Computed values

According to r2SCAN, Zr$_2$Ni$_2$GaBi in I$\bar{4}$2d has a highest phonon frequency of 261 cm-1, a highest longitudinal phonon frequency at gamma of 261 cm-1, a mean phonon frequency of 170 cm-1, a Debye temperature of the mean phonon frequency of 325 K, a widest phonon gap of 0 cm-1 and a zero point energy of 31.5 meV/atom.

According to r2SCAN, CuCoGeS4 in Imma has a highest phonon frequency of 418 cm-1, a mean phonon frequency of 253 cm-1, a Debye temperature of the mean phonon frequency of 486 K, a widest phonon gap of 0 cm-1, a zero point energy of 47.1 meV/atom and an isochoric specific heat at 298 K of 0.471 J/(g K).

According to r2SCAN, BaCu$_2$Se$_2$ in I4/mmm has a highest phonon frequency of 183 cm-1, a mean phonon frequency of 104 cm-1, a Debye temperature of the mean phonon frequency of 199 K, a widest phonon gap of 0 cm-1, a zero point energy of 19.3 meV/atom and an isochoric specific heat at 298 K of 0.288 J/(g K).

According to r2SCAN, GdVO4 in I41/a has a highest phonon frequency of 911 cm-1, a highest longitudinal phonon frequency at gamma of 905 cm-1, a mean phonon frequency of 379 cm-1, a Debye temperature of the mean phonon frequency of 726 K, a widest phonon gap of 236 cm-1 and a zero point energy of 70.4 meV/atom.